Calculated properties

FeCo4 (I4/m), (110) surface, 8.8 Å film
functional: EAM (force field)
specific surface energy: 2.2 J/m²

Rh7In3 (C2/m), (110) surface plane, film 7.7 angstroms in thickness
functional: r2SCAN+D3(BJ)+SOC
remark: doubtful: it includes the strain energy of another functional's geometry
specific surface energy: 2.3 J/m²

Ti2N2S (Cmc21), (010) surface plane, film 11.8 angstroms in thickness
functional: r2SCAN
specific surface energy: 1.3 J/m²

MgPb2S2Se (P3m1), (11-20) surface, 10.1 Å film
functional: r2SCAN
specific surface energy: 0.4 J/m²